Calculated properties

We ran r²SCAN on Cs$_{3}$Pb$_{2}$PaO$_{6}$ (#164) and found that its average Cs Bader charge is 0.82 e, its average Pb Bader charge is 1.11 e, its average Pa Bader charge is 2.94 e and its average O Bader charge is -1.27 e.